crystal, case, method, remark, result
adlayer of acac on Al-terminated NiAl(100), "1.0 nm² cell, acac: acetylacetonate", r²SCAN+rVV10//rev-vdW-DF2, not checked against measurements, "mean formation energy per adsorbate (1.0 per nm², against CH4(g), H2O(g) and H2(g)) 2.24 eV; mean formation energy per adsorbate (2.0 per nm², against CH4(g), H2O(g) and H2(g)) 2.32 eV; mean formation energy per adsorbate (3.0 per nm², against CH4(g), H2O(g) and H2(g)) 2.43 eV; mean formation energy per adsorbate (4.0 per nm², against CH4(g), H2O(g) and H2(g)) 3.33 eV"
an adlayer of atomic O on Al-terminated D023-ZrAl3(110), 1.47 nm² cell, RPBE//rev-vdW-DF2, not checked against measurements, "mean formation energy per adsorbate (0.7 per nm², against O2(g)) -3.78 eV"
overlayer of CH2CHCH2 on Al-terminated Ni2Al3(10-11), 1.21 nm² cell, RPBE//rev-vdW-DF2, not checked against measurements, "mean formation energy per adsorbate (6.6 per nm², against CH4(g) and H2(g)) 4.01 eV; mean formation energy per adsorbate (7.4 per nm², against CH4(g) and H2(g)) 4.17 eV"
layer of O atoms on the Al/Cu-terminated (001) facet of η2-CuAl (lattice axes ordered b < c < a), 1.23 nm² cell, r²SCAN+rVV10//rev-vdW-DF2, not checked against measurements, "mean formation energy per adsorbate (0.8 per nm², against O2(g)) -3.64 eV"